Relaxed structures from a DFT study of B at the Σ3 (110) twist grain boundary in bcc W

They can include metastable forms and reference structures, such as a clean host or a free molecule. Learned potentials proposed many of the starting structures, and made any amorphous part.

A periodic cell (BW156), relaxed in r2SCAN with the first 24 atoms held:
157
Lattice="7.7624 5.4888 0 -7.7624 5.4888 0 3.8812 0 29.2921" pbc="T T T"
W -5.166 3.671 -0.001
W 2.597 3.671 -0.001
W -2.597 4.562 -0.001
W 5.166 4.562 -0.001
W -5.166 6.416 -0.001
W 2.597 6.415 -0.001
W -2.597 7.307 -0.001
W 5.166 7.307 -0.001
W 2.596 1.818 26.904
W 5.167 3.67 26.904
W 2.596 4.563 26.904
W -2.595 6.415 26.904
W 5.167 6.415 26.904
W 2.596 7.307 26.904
W 5.167 9.159 26.904
W 2.596 10.052 26.904
W 0 2.744 26.976
W 0 5.489 26.976
W 7.762 5.489 26.976
W 0 8.233 26.976
W 3.881 2.744 29.216
W -3.881 5.489 29.216
W 3.881 5.489 29.216
W 3.881 8.233 29.216
W 1.295 1.83 2.201
W 3.886 2.745 2.219
W -1.286 3.661 2.201
W 1.295 4.574 2.201
W -3.877 5.489 2.218
W 3.885 5.489 2.218
W -1.286 6.405 2.2
W 6.476 6.405 2.201
W 1.295 7.319 2.201
W 3.885 8.233 2.218
W -1.286 9.15 2.201
W 1.295 10.063 2.201
W 0.009 2.745 4.43
W 2.595 3.663 4.437
W -2.576 4.573 4.435
W 5.186 4.572 4.436
W 0.009 5.49 4.43
W 7.771 5.49 4.43
W -5.169 6.407 4.436
W 2.594 6.407 4.437
W -2.576 7.317 4.436
W 5.186 7.317 4.436
W 0.009 8.235 4.431
W 2.594 9.152 4.436
W 1.306 1.833 6.67
W 3.896 2.747 6.67
W -1.278 3.656 6.669
W 1.305 4.579 6.669
W -3.867 5.49 6.67
W 3.895 5.492 6.671
W -1.278 6.403 6.67
W 6.484 6.402 6.671
W 1.305 7.322 6.669
W 3.895 8.235 6.671
W -1.278 9.148 6.671
W 1.305 10.066 6.67
W 0.015 2.748 8.91
W 2.605 3.666 8.902
W -2.565 4.572 8.904
W 5.196 4.576 8.907
W 0.015 5.492 8.907
W 7.781 5.492 8.912
W -5.16 6.406 8.9
W 2.603 6.41 8.905
W -2.565 7.317 8.902
W 5.197 7.32 8.907
W 0.016 8.236 8.911
W 2.601 9.149 8.903
W 1.317 1.832 11.13
W 3.907 2.743 11.114
W -1.264 3.659 11.149
W 6.493 3.664 11.143
W 1.301 4.59 11.132
W -3.845 5.472 11.1
W 3.909 5.505 11.116
W -1.27 6.406 11.148
W 1.306 7.324 11.143
W 3.902 8.235 11.129
W 1.309 10.062 11.144
W 6.497 6.41 11.15
W 2.65 0.883 13.282
W 2.676 3.806 13.267
W 0.03 2.721 13.439
W -2.58 4.56 13.359
W 5.2 4.587 13.361
W 0.02 5.487 13.44
W 7.769 5.456 13.438
W 2.609 6.464 13.364
W -2.574 7.312 13.351
W 5.182 7.312 13.366
W 0.008 8.237 13.438
W 2.607 9.145 13.363
B 1.942 2.355 14.563
W 3.855 2.717 15.686
W -3.885 5.451 15.688
W 3.866 5.483 15.689
W 3.878 8.235 15.689
W 1.234 0.878 15.841
W -1.316 4.58 15.764
W 6.463 4.553 15.766
W 1.276 6.456 15.762
W -1.298 7.307 15.759
W 6.458 7.307 15.774
W 1.279 9.14 15.762
W 1.208 3.8 15.863
W 2.567 1.829 17.996
W -0.023 2.738 18.013
W -2.608 3.658 17.985
W 5.15 3.654 17.978
W 2.584 4.587 17.996
W -0.025 5.5 18.011
W 7.731 5.468 18.025
W -2.612 6.405 17.976
W 5.154 6.401 17.977
W 2.579 7.321 17.984
W -0.017 8.23 17.997
W 2.577 10.059 17.982
W 3.869 2.744 20.218
W 1.278 3.662 20.227
W -1.311 4.573 20.222
W 6.451 4.569 20.225
W -3.896 5.488 20.216
W 3.869 5.487 20.221
W 1.28 6.406 20.224
W 9.043 6.401 20.229
W -1.311 7.317 20.222
W 6.451 7.314 20.227
W 3.868 8.231 20.218
W 1.282 9.144 20.225
W 2.578 1.826 22.462
W -0.01 2.743 22.467
W 5.166 3.658 22.463
W 2.578 4.572 22.463
W -0.01 5.489 22.467
W 7.753 5.487 22.469
W -2.596 6.404 22.461
W 5.167 6.404 22.462
W 2.578 7.315 22.463
W -0.009 8.232 22.467
W 5.166 9.15 22.462
W 2.578 10.06 22.462
W 3.876 2.743 24.683
W 1.285 3.658 24.699
W -1.295 4.573 24.699
W 6.466 4.573 24.7
W -3.886 5.487 24.682
W 3.875 5.488 24.683
W 1.285 6.403 24.699
W 9.048 6.402 24.699
W -1.295 7.317 24.699
W 6.467 7.317 24.699
W 3.877 8.232 24.682
W 1.286 9.146 24.699

A periodic cell (BW156), relaxed in r2SCAN with the first 24 atoms held:
157
Lattice="7.7624 5.4888 0 -7.7624 5.4888 0 3.8812 0 29.2921" pbc="T T T"
W -5.166 3.671 -0.001
W 2.597 3.671 -0.001
W -2.597 4.562 -0.001
W 5.166 4.562 -0.001
W -5.166 6.416 -0.001
W 2.597 6.415 -0.001
W -2.597 7.307 -0.001
W 5.166 7.307 -0.001
W 2.596 1.818 26.904
W 5.167 3.67 26.904
W 2.596 4.563 26.904
W -2.595 6.415 26.904
W 5.167 6.415 26.904
W 2.596 7.307 26.904
W 5.167 9.159 26.904
W 2.596 10.052 26.904
W 0 2.744 26.976
W 0 5.489 26.976
W 7.762 5.489 26.976
W 0 8.233 26.976
W 3.881 2.744 29.216
W -3.881 5.489 29.216
W 3.881 5.489 29.216
W 3.881 8.233 29.216
W 1.29 1.829 2.203
W 3.881 2.744 2.221
W -1.291 3.66 2.202
W 1.291 4.574 2.203
W -3.881 5.489 2.221
W 3.881 5.489 2.22
W -1.29 6.405 2.203
W 6.471 6.405 2.203
W 1.291 7.318 2.203
W 3.881 8.234 2.221
W -1.291 9.149 2.203
W 1.291 10.062 2.203
W 0 2.745 4.433
W 2.586 3.661 4.439
W -2.586 4.573 4.441
W 5.178 4.572 4.441
W 0 5.49 4.434
W 7.763 5.488 4.434
W -5.176 6.405 4.44
W 2.585 6.407 4.441
W -2.585 7.316 4.441
W 5.176 7.317 4.439
W 0 8.234 4.435
W 2.586 9.151 4.441
W 1.293 1.83 6.673
W 3.882 2.744 6.678
W -1.293 3.66 6.674
W 1.292 4.58 6.673
W -3.881 5.49 6.681
W 3.881 5.49 6.673
W -1.293 6.404 6.68
W 6.47 6.399 6.674
W 1.292 7.325 6.678
W 3.88 8.236 6.678
W -1.293 9.143 6.679
W 1.293 10.064 6.679
W 0 2.746 8.89
W 2.587 3.666 8.9
W -2.587 4.574 8.913
W 5.176 4.566 8.912
W 0 5.498 8.912
W 7.762 5.483 8.912
W -5.176 6.407 8.914
W 2.587 6.414 8.911
W -2.589 7.31 8.924
W 5.175 7.314 8.901
W 0 8.235 8.93
W 2.589 9.159 8.923
W 1.272 1.855 11.103
W 3.864 2.754 11.146
W -1.272 3.637 11.103
W 1.29 4.595 11.136
W 3.881 5.491 11.115
W 6.473 6.385 11.136
W 3.898 8.229 11.146
W 6.465 3.638 11.153
W -3.881 5.491 11.189
W -1.287 6.386 11.176
W 1.299 7.343 11.153
W 1.287 10.084 11.177
W 2.611 3.8 13.351
W 5.165 4.53 13.368
W 7.698 5.448 13.443
B -3.882 5.491 13.423
W 0.067 5.532 13.443
W 2.598 6.453 13.368
W 5.153 7.184 13.351
W -2.619 7.286 13.373
W 2.62 9.185 13.372
W 2.287 1.224 13.453
W 0 2.746 13.457
W -2.285 4.272 13.451
W 0 8.234 13.454
W -3.881 5.488 15.643
W 3.879 2.749 15.7
W 3.881 5.488 15.698
W 3.883 8.228 15.7
W 1.233 0.895 15.825
W 1.305 3.637 15.753
W -1.233 4.591 15.825
W 6.465 4.564 15.773
W 1.298 6.411 15.773
W -1.285 7.316 15.761
W 6.457 7.338 15.753
W 1.285 9.148 15.76
W 2.596 1.822 17.983
W 0 2.744 18.002
W -2.596 3.665 17.983
W 5.171 3.659 17.978
W 2.591 4.571 17.976
W 0.01 5.494 18.006
W 7.753 5.483 18.006
W -2.592 6.406 17.973
W 5.171 6.405 17.976
W 2.592 7.318 17.977
W 0 8.233 17.998
W 2.592 10.059 17.973
W 3.881 2.744 20.212
W 1.295 3.658 20.217
W -1.296 4.573 20.22
W 6.465 4.572 20.22
W -3.882 5.488 20.213
W 3.881 5.488 20.215
W 1.297 6.404 20.22
W 9.058 6.403 20.22
W -1.295 7.316 20.219
W 6.467 7.318 20.217
W 3.88 8.232 20.212
W 1.294 9.149 20.219
W 2.587 1.828 22.459
W 0 2.744 22.463
W 5.176 3.66 22.459
W 2.588 4.571 22.459
W 0.001 5.488 22.465
W 7.762 5.489 22.465
W -2.587 6.406 22.457
W 5.175 6.406 22.459
W 2.587 7.317 22.46
W 0 8.233 22.464
W 5.176 9.149 22.459
W 2.587 10.06 22.457
W 3.881 2.743 24.68
W 1.29 3.658 24.698
W -1.291 4.574 24.697
W 6.471 4.574 24.696
W -3.882 5.488 24.68
W 3.881 5.488 24.68
W 1.29 6.403 24.697
W 9.052 6.403 24.697
W -1.291 7.318 24.697
W 6.471 7.318 24.698
W 3.881 8.233 24.681
W 1.29 9.147 24.698

A periodic cell (BW156), relaxed in r2SCAN with the first 24 atoms held:
157
Lattice="7.7624 5.4888 0 -7.7624 5.4888 0 3.8812 0 29.2921" pbc="T T T"
W -5.166 3.671 -0.001
W 2.597 3.671 -0.001
W -2.597 4.562 -0.001
W 5.166 4.562 -0.001
W -5.166 6.416 -0.001
W 2.597 6.415 -0.001
W -2.597 7.307 -0.001
W 5.166 7.307 -0.001
W 2.596 1.818 26.904
W 5.167 3.67 26.904
W 2.596 4.563 26.904
W -2.595 6.415 26.904
W 5.167 6.415 26.904
W 2.596 7.307 26.904
W 5.167 9.159 26.904
W 2.596 10.052 26.904
W 0 2.744 26.976
W 0 5.489 26.976
W 7.762 5.489 26.976
W 0 8.233 26.976
W 3.881 2.744 29.216
W -3.881 5.489 29.216
W 3.881 5.489 29.216
W 3.881 8.233 29.216
W 1.29 1.829 2.203
W 3.881 2.744 2.221
W -1.291 3.661 2.203
W 1.29 4.574 2.203
W -3.881 5.489 2.22
W 3.881 5.489 2.22
W -1.291 6.405 2.203
W 6.472 6.405 2.203
W 1.29 7.318 2.203
W 3.881 8.233 2.22
W -1.291 9.149 2.203
W 1.291 10.063 2.204
W 0 2.745 4.435
W 2.586 3.662 4.44
W -2.585 4.572 4.441
W 5.177 4.572 4.441
W 0 5.489 4.435
W 7.763 5.489 4.435
W -5.177 6.406 4.441
W 2.585 6.406 4.44
W -2.585 7.317 4.44
W 5.177 7.316 4.44
W 0 8.233 4.434
W 2.586 9.151 4.44
W 1.292 1.833 6.674
W 3.882 2.745 6.676
W -1.292 3.657 6.676
W 1.292 4.577 6.677
W -3.882 5.489 6.675
W 3.882 5.49 6.675
W -1.292 6.402 6.677
W 6.471 6.403 6.676
W 1.292 7.322 6.675
W 3.881 8.234 6.677
W -1.292 9.146 6.675
W 1.291 10.065 6.675
W 0.001 2.746 8.918
W 2.586 3.663 8.912
W -2.584 4.575 8.912
W 5.18 4.574 8.911
W 0 5.49 8.917
W 7.762 5.49 8.915
W -5.179 6.407 8.911
W 2.585 6.405 8.912
W -2.585 7.317 8.912
W 5.178 7.32 8.914
W 0 8.234 8.918
W 2.585 9.149 8.914
W 3.882 2.746 11.13
W -1.285 3.668 11.145
W -3.89 5.496 11.122
W 3.891 5.486 11.122
W 1.285 7.312 11.145
W 3.882 8.235 11.129
W 1.289 1.83 11.151
W 6.474 3.662 11.15
W 1.29 4.571 11.155
W -1.289 6.409 11.155
W 6.473 6.409 11.153
W 1.29 10.061 11.153
W -2.648 4.595 13.303
W 2.649 6.387 13.303
W 2.585 0.926 13.353
W 0.001 2.739 13.43
W 2.598 3.662 13.366
W 5.178 4.568 13.353
W 7.763 5.49 13.432
W -2.596 7.32 13.366
W 5.187 7.342 13.375
W 0.001 8.24 13.43
W 2.576 9.129 13.374
W 0.001 5.49 13.483
W 3.88 2.744 15.677
W -1.597 4.257 15.671
W 3.949 5.443 15.687
W -3.951 5.533 15.686
B -0.001 5.486 15.706
W 1.596 6.714 15.673
W 3.879 8.233 15.668
W 1.285 0.96 15.76
W 1.263 3.693 15.754
W 6.476 4.523 15.759
W 6.493 7.175 15.776
W -1.265 7.278 15.754
W 1.267 9.286 15.777
W 0 5.487 17.939
W 2.583 1.853 17.975
W -0.016 2.738 17.982
W -2.608 3.632 18.024
W 5.179 3.633 17.975
W 2.595 4.594 17.951
W 7.762 5.488 18.013
W -2.595 6.381 17.952
W 5.171 6.382 17.992
W 2.608 7.343 18.025
W 0.015 8.238 17.982
W 2.592 10.082 17.991
W 3.88 2.743 20.2
W 1.29 3.666 20.208
W -1.293 4.571 20.218
W 6.469 4.564 20.219
W -3.882 5.494 20.218
W 3.881 5.48 20.218
W 1.292 6.404 20.217
W 9.055 6.41 20.218
W -1.292 7.308 20.209
W 6.47 7.312 20.23
W 3.88 8.232 20.239
W 1.291 9.151 20.23
W 2.586 1.83 22.455
W 0.001 2.745 22.461
W 5.176 3.658 22.455
W 2.586 4.57 22.453
W 0 5.488 22.459
W 7.762 5.488 22.466
W -2.586 6.407 22.453
W 5.177 6.402 22.459
W 2.585 7.313 22.459
W -0.001 8.231 22.461
W 5.177 9.152 22.459
W 2.585 10.063 22.459
W 3.881 2.743 24.679
W 1.29 3.658 24.696
W -1.29 4.574 24.697
W 6.471 4.573 24.696
W -3.881 5.489 24.681
W 3.881 5.487 24.681
W 1.289 6.402 24.697
W 9.053 6.403 24.697
W -1.291 7.318 24.696
W 6.472 7.319 24.698
W 3.881 8.232 24.681
W 1.289 9.146 24.698

A periodic cell (BW156), relaxed in r2SCAN with the first 24 atoms held:
157
Lattice="7.7624 5.4888 0 -7.7624 5.4888 0 3.8812 0 29.2921" pbc="T T T"
W -5.166 3.671 -0.001
W 2.597 3.671 -0.001
W -2.597 4.562 -0.001
W 5.166 4.562 -0.001
W -5.166 6.416 -0.001
W 2.597 6.415 -0.001
W -2.597 7.307 -0.001
W 5.166 7.307 -0.001
W 2.596 1.818 26.904
W 5.167 3.67 26.904
W 2.596 4.563 26.904
W -2.595 6.415 26.904
W 5.167 6.415 26.904
W 2.596 7.307 26.904
W 5.167 9.159 26.904
W 2.596 10.052 26.904
W 0 2.744 26.976
W 0 5.489 26.976
W 7.762 5.489 26.976
W 0 8.233 26.976
W 3.881 2.744 29.216
W -3.881 5.489 29.216
W 3.881 5.489 29.216
W 3.881 8.233 29.216
W 1.28 1.854 2.201
W 3.871 2.768 2.217
W -1.301 3.684 2.201
W 1.28 4.598 2.2
W -3.892 5.513 2.217
W 3.871 5.513 2.217
W -1.301 6.428 2.2
W 6.462 6.429 2.2
W 1.28 7.342 2.199
W 3.871 8.258 2.217
W -1.301 9.173 2.2
W 1.28 10.087 2.2
W -0.018 2.789 4.429
W 2.566 3.708 4.434
W -2.604 4.617 4.436
W 5.158 4.618 4.433
W -0.019 5.532 4.429
W 7.745 5.534 4.428
W -5.196 6.451 4.434
W 2.566 6.452 4.434
W -2.605 7.361 4.434
W 5.159 7.363 4.434
W -0.018 8.277 4.427
W 2.567 9.196 4.434
W 1.264 1.9 6.667
W 3.85 2.813 6.666
W -1.32 3.725 6.671
W 1.263 4.643 6.667
W -3.91 5.557 6.67
W 3.85 5.56 6.664
W -1.321 6.468 6.67
W 6.441 6.472 6.667
W 1.265 7.388 6.664
W 3.853 8.303 6.67
W -1.321 9.214 6.663
W 1.264 10.134 6.666
W 2.554 1.007 8.905
W -0.036 2.835 8.913
W 2.546 3.75 8.904
W -2.622 4.659 8.909
W 5.131 4.667 8.885
W -0.039 5.575 8.909
W 7.728 5.585 8.9
W 2.551 6.494 8.901
W -2.627 7.402 8.897
W 5.14 7.412 8.906
W -0.037 8.324 8.891
W 2.554 9.241 8.903
W 1.253 1.938 11.148
W 3.829 2.853 11.125
W 6.388 3.795 11.066
W -3.92 5.593 11.138
W 3.835 5.601 11.123
W -1.337 6.506 11.133
W 6.428 6.521 11.137
W 1.248 7.425 11.104
W 3.837 8.344 11.14
W 1.257 10.183 11.122
W -1.329 3.768 11.156
W 1.248 4.68 11.153
W -0.162 8.46 13.187
W 5.118 4.697 13.345
W 2.57 6.537 13.349
W 2.569 1.044 13.366
W -0.03 2.835 13.424
W 2.567 3.795 13.37
W -2.626 4.671 13.381
W -0.031 5.578 13.443
W 7.724 5.626 13.408
W -2.637 7.426 13.355
W 5.131 7.427 13.375
W 2.546 9.284 13.375
B 0.839 7.364 14.523
W 1.29 0.82 15.748
W 3.91 2.675 15.691
W 6.487 4.468 15.732
W -3.868 5.43 15.697
W 3.938 5.402 15.705
W -1.207 7.201 15.714
W 3.89 8.167 15.714
W 1.307 3.504 15.758
W -1.264 4.458 15.77
W 6.477 7.21 15.759
W 1.289 9.078 15.797
W 1.418 6.119 15.995
W 2.614 1.745 17.977
W 0.016 2.647 18.001
W -2.576 3.58 17.979
W 5.207 3.568 17.965
W 2.64 4.461 18.023
W -0.004 5.371 18.047
W 7.779 5.399 17.99
W -2.566 6.328 17.972
W 5.2 6.32 17.985
W 2.629 7.254 18.031
W 0.029 8.134 18.004
W 2.613 9.996 17.994
W 3.904 2.672 20.222
W 1.312 3.587 20.231
W -1.286 4.504 20.233
W 6.489 4.503 20.217
W -3.864 5.427 20.217
W 3.905 5.419 20.223
W 1.313 6.335 20.242
W 9.072 6.339 20.222
W 6.484 7.249 20.223
W -1.278 7.251 20.223
W 3.902 8.174 20.23
W 1.31 9.087 20.229
W 2.598 1.782 22.46
W 0.011 2.699 22.469
W 5.188 3.617 22.463
W 2.6 4.526 22.465
W 0.01 5.443 22.473
W 7.773 5.445 22.467
W -2.574 6.363 22.465
W 5.189 6.361 22.465
W 2.599 7.273 22.466
W 0.011 8.19 22.469
W 5.186 9.106 22.466
W 2.597 10.02 22.462
W 3.887 2.721 24.683
W 1.296 3.634 24.701
W -1.285 4.551 24.701
W 6.477 4.551 24.7
W -3.876 5.465 24.683
W 3.887 5.465 24.684
W 1.296 6.38 24.701
W 9.058 6.38 24.7
W -1.285 7.296 24.701
W 6.477 7.295 24.7
W 3.886 8.21 24.684
W 1.295 9.124 24.7

A periodic cell (BW156), relaxed in r2SCAN with the first 24 atoms held:
157
Lattice="7.7624 5.4888 0 -7.7624 5.4888 0 3.8812 0 29.2921" pbc="T T T"
W -5.166 3.671 -0.001
W 2.597 3.671 -0.001
W -2.597 4.562 -0.001
W 5.166 4.562 -0.001
W -5.166 6.416 -0.001
W 2.597 6.415 -0.001
W -2.597 7.307 -0.001
W 5.166 7.307 -0.001
W 2.596 1.818 26.904
W 5.167 3.67 26.904
W 2.596 4.563 26.904
W -2.595 6.415 26.904
W 5.167 6.415 26.904
W 2.596 7.307 26.904
W 5.167 9.159 26.904
W 2.596 10.052 26.904
W 0 2.744 26.976
W 0 5.489 26.976
W 7.762 5.489 26.976
W 0 8.233 26.976
W 3.881 2.744 29.216
W -3.881 5.489 29.216
W 3.881 5.489 29.216
W 3.881 8.233 29.216
W 1.296 1.852 2.2
W 3.887 2.767 2.217
W -1.285 3.683 2.199
W 1.296 4.597 2.2
W -3.875 5.512 2.218
W 3.887 5.511 2.217
W -1.285 6.427 2.2
W 6.477 6.427 2.199
W 1.296 7.341 2.2
W 3.887 8.256 2.218
W -1.285 9.172 2.199
W 1.297 10.086 2.201
W 0.013 2.786 4.428
W 2.598 3.705 4.433
W -2.573 4.614 4.435
W 5.19 4.616 4.434
W 0.013 5.531 4.428
W 7.776 5.531 4.428
W -5.164 6.449 4.434
W 2.598 6.449 4.435
W -2.572 7.36 4.434
W 5.19 7.359 4.434
W 0.013 8.275 4.428
W 2.599 9.194 4.434
W 1.311 1.895 6.666
W 3.899 2.81 6.664
W -1.273 3.719 6.669
W 1.31 4.64 6.665
W -3.863 5.553 6.667
W 3.899 5.555 6.667
W -1.272 6.465 6.665
W 6.491 6.467 6.671
W 1.312 7.386 6.666
W 3.899 8.297 6.669
W -1.271 9.212 6.667
W 1.312 10.129 6.668
W 0.026 2.826 8.911
W 2.603 3.748 8.895
W -2.562 4.653 8.897
W 5.203 4.664 8.896
W 0.03 5.567 8.898
W 7.794 5.58 8.906
W -5.153 6.49 8.905
W 2.611 6.492 8.905
W -2.559 7.404 8.885
W 5.201 7.401 8.904
W 0.032 8.321 8.904
W 2.615 9.237 8.91
W 3.886 2.879 11.079
W -1.26 3.744 11.13
W 6.529 3.791 11.102
W 1.313 4.669 11.148
W -3.843 5.606 11.122
W 3.906 5.604 11.125
W -1.244 6.488 11.093
W 6.504 6.508 11.147
W 1.327 7.419 11.141
W 3.907 8.341 11.134
W 1.325 1.921 11.154
W 1.335 10.17 11.161
W -2.455 7.617 13.129
W -2.585 4.657 13.324
W 2.686 1.05 13.412
W 0.023 2.818 13.43
W 2.628 3.792 13.354
W 5.199 4.746 13.365
W 0.018 5.571 13.413
W 7.803 5.574 13.434
W 2.607 6.529 13.364
W 5.18 7.428 13.375
W 0.066 8.336 13.421
W 2.615 9.273 13.391
B -3.022 6.369 14.602
W 3.862 2.671 15.684
W 1.265 3.581 15.743
W -1.329 4.464 15.749
W 3.861 5.415 15.701
W 1.26 6.315 15.749
W 3.851 8.115 15.717
W 1.253 0.828 15.769
W 6.458 4.46 15.754
W -1.303 7.208 15.779
W 6.458 7.211 15.757
W 1.245 9.046 15.779
W -4.035 5.284 15.939
W 2.554 1.748 17.992
W -0.03 2.662 17.988
W -2.614 3.559 18.003
W 5.138 3.573 17.974
W 2.562 4.486 17.968
W -0.035 5.399 17.987
W 7.719 5.402 18.001
W -2.624 6.318 18.024
W 5.143 6.315 17.978
W 2.557 7.222 17.988
W -0.036 8.143 18.003
W 2.515 9.948 18.06
W 3.851 2.68 20.218
W 1.267 3.593 20.219
W -1.317 4.502 20.225
W 6.437 4.504 20.223
W -3.909 5.418 20.236
W 3.853 5.418 20.214
W 1.267 6.331 20.222
W 9.025 6.341 20.231
W -1.32 7.249 20.226
W 6.444 7.247 20.222
W 3.856 8.158 20.227
W 1.257 9.075 20.243
W 2.568 1.783 22.462
W -0.018 2.699 22.468
W 5.157 3.617 22.462
W 2.568 4.526 22.461
W -0.018 5.442 22.467
W 7.742 5.444 22.471
W -2.604 6.36 22.466
W 5.157 6.36 22.463
W 2.567 7.267 22.464
W -0.021 8.184 22.474
W 5.159 9.103 22.464
W 2.567 10.014 22.469
W 3.871 2.72 24.683
W 1.281 3.635 24.7
W -1.3 4.549 24.699
W 6.461 4.55 24.7
W -3.891 5.464 24.684
W 3.871 5.464 24.683
W 1.28 6.378 24.701
W 9.042 6.38 24.701
W -1.302 7.294 24.7
W 6.462 7.295 24.699
W 3.871 8.208 24.684
W 1.28 9.123 24.702

A periodic cell (BW156), relaxed in r2SCAN with the first 24 atoms held:
157
Lattice="7.7624 5.4888 0 -7.7624 5.4888 0 3.8812 0 29.2921" pbc="T T T"
W -5.166 3.671 -0.001
W 2.597 3.671 -0.001
W -2.597 4.562 -0.001
W 5.166 4.562 -0.001
W -5.166 6.416 -0.001
W 2.597 6.415 -0.001
W -2.597 7.307 -0.001
W 5.166 7.307 -0.001
W 2.596 1.818 26.904
W 5.167 3.67 26.904
W 2.596 4.563 26.904
W -2.595 6.415 26.904
W 5.167 6.415 26.904
W 2.596 7.307 26.904
W 5.167 9.159 26.904
W 2.596 10.052 26.904
W 0 2.744 26.976
W 0 5.489 26.976
W 7.762 5.489 26.976
W 0 8.233 26.976
W 3.881 2.744 29.216
W -3.881 5.489 29.216
W 3.881 5.489 29.216
W 3.881 8.233 29.216
W 1.286 1.816 2.2
W 3.877 2.731 2.217
W -1.295 3.647 2.201
W 1.286 4.56 2.199
W -3.886 5.476 2.217
W 3.877 5.476 2.217
W -1.295 6.391 2.201
W 6.467 6.391 2.201
W 1.287 7.305 2.2
W 3.877 8.22 2.217
W -1.295 9.136 2.201
W 1.286 10.049 2.199
W -0.009 2.721 4.428
W 2.577 3.637 4.434
W -2.595 4.547 4.434
W 5.168 4.547 4.435
W -0.009 5.466 4.429
W 7.754 5.465 4.429
W -5.186 6.381 4.434
W 2.576 6.381 4.434
W -2.594 7.291 4.435
W 5.167 7.292 4.435
W -0.009 8.21 4.429
W 2.576 9.126 4.434
W 1.279 1.796 6.667
W 3.869 2.708 6.668
W -1.305 3.621 6.667
W 1.278 4.541 6.668
W -3.894 5.452 6.667
W 3.868 5.452 6.669
W -1.305 6.366 6.666
W 6.457 6.366 6.666
W 1.279 7.285 6.669
W 3.868 8.196 6.667
W -1.305 9.11 6.668
W 1.279 10.028 6.667
W -0.02 2.699 8.901
W 2.567 3.614 8.901
W -2.603 4.525 8.9
W 5.156 4.525 8.902
W -0.017 5.443 8.908
W 7.744 5.44 8.903
W -5.193 6.357 8.896
W 2.567 6.358 8.903
W -2.604 7.269 8.905
W 5.156 7.27 8.904
W -0.018 8.184 8.908
W 2.568 9.101 8.901
W 1.268 1.774 11.115
W 3.861 2.683 11.123
W -1.314 3.608 11.135
W 6.446 3.601 11.136
W 1.272 4.521 11.137
W -3.895 5.418 11.118
W 3.854 5.423 11.127
W -1.311 6.349 11.144
W 6.443 6.347 11.123
W 1.271 7.262 11.146
W 3.856 8.169 11.127
W 1.271 9.999 11.128
W 2.603 0.833 13.285
W -0.053 2.714 13.347
W 5.132 4.488 13.343
W 5.126 7.232 13.339
W 2.563 3.573 13.361
W -2.627 4.482 13.363
W 7.716 5.423 13.369
W -0.022 5.46 13.417
W 2.568 6.332 13.37
W -2.602 7.231 13.357
W -0.025 8.197 13.415
W 2.564 9.075 13.376
W 1.165 1.369 15.387
W 3.893 2.833 15.674
W 1.271 3.928 15.729
W -1.314 4.698 15.732
W 6.477 4.685 15.721
W -3.929 5.565 15.7
W 3.881 5.554 15.682
W -1.296 7.421 15.749
W 6.407 7.46 15.717
W 3.858 8.3 15.699
W 1.277 6.574 15.753
W 1.276 9.292 15.773
B 9.668 5.634 16.775
W 2.594 1.888 17.937
W 0.015 2.829 17.948
W -2.536 3.711 17.986
W 5.183 3.721 17.962
W 2.602 4.644 17.97
W 0.006 5.573 17.986
W 7.796 5.568 17.954
W -2.582 6.466 17.98
W 5.186 6.464 17.967
W 2.608 7.335 17.989
W 0.009 8.305 17.998
W 2.723 9.95 18.194
W 3.897 2.79 20.211
W 1.311 3.693 20.199
W -1.268 4.612 20.223
W 6.481 4.619 20.215
W 3.9 5.522 20.21
W 1.304 6.438 20.225
W 9.078 6.44 20.215
W -1.284 7.363 20.221
W 6.496 7.353 20.206
W -3.842 5.544 20.259
W 3.921 8.244 20.251
W 1.29 9.169 20.261
W 2.598 1.857 22.459
W 0.015 2.768 22.459
W 5.186 3.69 22.457
W 2.599 4.597 22.458
W 0.015 5.511 22.466
W 7.773 5.516 22.464
W -2.57 6.438 22.468
W 5.194 6.427 22.462
W 2.6 7.336 22.466
W 0.005 8.257 22.474
W 5.196 9.173 22.463
W 2.602 10.084 22.475
W 3.887 2.759 24.682
W 1.297 3.671 24.698
W -1.283 4.587 24.7
W 6.478 4.588 24.7
W -3.874 5.502 24.685
W 3.887 5.501 24.681
W 1.297 6.415 24.7
W 9.059 6.417 24.698
W -1.284 7.332 24.7
W 6.48 7.332 24.698
W 3.889 8.244 24.684
W 1.296 9.161 24.702
